HSE06+D3(BJ) run on In3GaSe4 in No. 6 (remark: doubtful: it includes the strain energy of another functional's geometry) finished: ΔE_mix vs. R3m InSe and R3m GaSe = 13.58 meV/atom